DD-RSH-CAM gives C_N in ordered Ga0.125Al0.875N in Cm (ordered alloy, lattice site 2a, coordination shell Al ×3, Ga ×1 at avg. 1.91 Å) a distance from the C atom to its nearest neighbour, N (charge +3) of 1.17 Å and a displacement of the C atom from the lattice site (charge +3) of 2.30 Å.